{"formula": "TiRhCuSn", "sg": "F4̄3m", "xc": "LDA", "volume per atom [Å³/atom]": 15}
{"formula": "Pd₇Ag", "sg": "Fm3̄m", "xc": "PBEsol", "volume per atom [Å³/atom]": 15}